DFT results

Within r2SCAN, InCuPtMg [F-43m] is found to have a calculated E_gap with SO coupling of 0.00 eV.
Within r²SCAN+rVV10, WO8P2 [Pnma] is found to have a number of electrons in occupied 5d states per W atom of 3.1, a normalized first moment of the occupied W 5d projected density of states about the VBM of -4.93 eV, a number of electrons in occupied 3p states per P atom of 1.1, a normalized first moment of the occupied P 3p projected density of states about the VBM of -5.84 eV, a number of electrons in occupied 2p states per O atom of 4.9 and a normalized first moment of the occupied O 2p projected density of states about the VBM of -3.28 eV.
AlGa3U2 [P63/mmc] was studied in r2SCAN, where its formation energy equals -0.34 eV/atom.
Within r2SCAN, Ga6RuMg2 [P-3m1] is found to have a Bader partial charge averaged over Mg sites of 1.60 e, a Bader partial charge averaged over Ru sites of -1.60 e and a Bader partial charge averaged over Ga sites of -0.27 e.